Simulation summary

Calculations on trigonal CMoSc [No. 156] with MGGAC yield a D(E) averaged from about 0.2 eV below to about 0.2 eV above EF of 0.482 states/eV per atom.
With OFR2, we obtain for monoclinic Se₄Te₂Zr₃ [No. 12] a D(E) averaged from about 0.2 eV below to about 0.2 eV above EF of 0.085 states/eV per atom.
With HISS+SOC, we obtain for trigonal C₂Cd₂TaTi₃ [No. 156] (lattice fixed to that of Ti₃TaIn₂C₂) a D(E) averaged from about 0.2 eV below to about 0.2 eV above EF of 0.378 states/eV per atom.
Calculations on MnPd2Al4 [R-3m] with HISS yield a D(E) averaged from about 0.2 eV below to about 0.2 eV above EF of 0.189 states/eV per atom, a spin polarization near the Fermi level of 30.33 % and a largest atomic spin magnetic moment of 4.069 Bohr magnetons.